crystal & symmetry & case & theory & remark & result \\
\hline
Al$_{3}$Ru$_{2}$ & #139 & free-standing 0.87 nm thick (110) film, thickness of 4 atomic planes & PBEsol on rescaled r2SCAN geometries & not checked against measurements & energy per atom relative to the bulk crystal at 0 K 0.439 eV per atom; surface excess energy based on nominal area at 0 K 2.27 J/m2 \\
OH-terminated m-ZrO$_{2}$(-111) (4.5 bridging OH nm⁻²) & - & surface O atom (bonded to Zr, and to Zr of the adsorbate; 0.6 Å above the adsorbate-free surface's top heavy atom; one of 2 alike) beside the adsorbed product of the step O-H* + (O)2Zr(NMe2)2* → (O)3Zr(NMe2)* + HNMe2 (earlier: Zr(NMe2)4 binds at O-H and loses NMe2 as HNMe2, then the grafted group loses NMe2 as HNMe2 to another O-H), adsorbed at an areal density of 0.75/nm² & HSE06 ΔSCF on r2SCAN+rVV10 geometries & its lab check passed, but had no case like this; the product may have lower forms & BE(O 1s) relative to E$_{vac}$ of the surface prior to adsorption (single-line experimental calibration) 533.76 eV; O 1s chemical shift referenced to the substrate's own O 1s line -0.88 eV \\
F-covered amorphous SiO$_{2}$ (4.1 F atoms/nm²) & - & etch step (*O)SiF3 + Cl(g) → *O• + SiClF3(g) (Cl• breaking the last Si-O back bond, from the Si side; once the site has reacted with 1 HF), site with one Si atom initially bonded to three F (1.56, 1.56, 1.57 Å) and one O (1.60 Å), 1.45 nm² surface cell & RPBE//r2SCAN+rVV10 & not checked against measurements; one patch of a glass that a learned potential made; one site of one small amorphous model; the surface is metastable, as it has a lower form & ΔE$_{des}$ of the gaseous product -0.17 eV \\
4H-SiC(0001):F (1 ML, one F per top Si atom) & - & etch step (*C)3SiF + F(g) → (*C)2SiF2 + *C• (F• breaking the Si-C back bond, from the Si side), surface area of 0.98 nm² per cell & transition-state theory on HSE06-D3(BJ)//r2SCAN+rVV10 with a ωB97M-V cluster correction & r2SCAN+rVV10 missed its lab check on barriers; on the hexagonally stacked one of this polytype's two terraces; semilocal DFT tends to lower or remove radicals' barriers & log10 r (r in s⁻¹ per free site) from the gas phase at 1 Torr, 25 °C -9.0; log10 r (r in s⁻¹ per free site) from the gas phase at 1 Torr, 250 °C -3.5; log10 r (r in s⁻¹ per free site) from the gas phase at 1 Torr, 600 °C -0.5 \\